{"compound": "Li2O", "space_group": "Fm-3m, #225", "system": "-1.6% equibiaxial strain in (111)", "method": "GW (G0W0@PBE)", "calculated band gap [eV]": 7.33, "measured": "unstrained Li2O (Fm-3m): band gap 8.0 eV (single crystal)"}
{"compound": "TaNbC2", "space_group": "C2/m", "method": "LAK", "calculated band gap [eV]": 0.00}
{"compound": "SnTiPb2O6", "space_group": "Pmm2, #25", "method": "TPSS", "calculated band gap [eV]": 2.33}
{"compound": "Bi2Ca2Ba", "space_group": "P-3m1, #164", "method": "RPBE", "calculated band gap [eV]": 1.12}
{"compound": "MoSnS4", "space_group": "Cm, #8", "system": "under biaxial strain of -4.5% in the (100) plane, other dimensions fixed", "method": "PBE+D3(BJ)", "calculated band gap [eV]": 0.00}
{"compound": "GaP", "space_group": "F-43m, #216", "system": "in the InP lattice", "method": "PBE0", "calculated band gap [eV]": 1.11, "measured": "unstrained GaP (zinc blende, F-43m): band gap 2.26 eV (indirect)"}
{"compound": "AgCs2AsI6", "space_group": "Fm-3m, #225", "system": "at 2 GPa", "method": "HSE06@PBE", "calculated band gap [eV]": 0.75}
{"compound": "CuAu-ordered AlGaAs2", "method": "GW (G0W0@LDA)", "calculated band gap [eV]": 1.27}